DFT results

Formula	Case	Theory	Remark	Fermi contact hyperfine parameter a of ¹¹⁵In [MHz]	¹¹⁵In dipolar hyperfine coupling T (A∥ = A<sub>iso</sub> + 2T) [MHz]
c-indium sesquioxide	S at the O position, charge +1, spin 1/2, about C1 symmetry, nucleus: In with 6 O at 2.12 to 2.25 Å, 3.57 Å from the atom with the most spin	PBEsol on HSE06 geometries	this charge is never the stable one; the isotropic part lacks core polarization	-45.6	-1.16